Computed values

crystal & space group & functional & length of lattice vector a [Å] & cell parameter along the c axis [Å] & ρ [g cm⁻³] & nearest-neighbor distance averaged over all atoms [Å] \\
\hline
ScYSe₂ & P4/mmm & r2SCAN meta-GGA & 3.983 & 5.631 & 5.425 & 2.815 \\